According to LAK ΔSCF on r2SCAN geometries, a Ru atom (bonded to 1 O at 1.93 Å and 9 Ru at 2.55 to 2.75 Å; bonded to the added O; 4.1 Å into the electrode from the electrode's other outer plane) at interstitial O (3.5 Å into the electrode from the electrode's outer plane) in a stack of amorphous SiO2 layer between (0001)-oriented ruthenium electrodes with an additional 1.1 oxygen atoms per square nanometre (remark: atoms' shifts narrowly missed their lab check; one small model of the interface) has a Ru 3d binding energy relative to gas-phase RuO4 (solid referenced to the Fermi level, gas to the vacuum level) of -15.02 eV and a shift in the ruthenium 3d binding energy from its average in the interior of the electrode in the structure without the defect of 0.20 eV.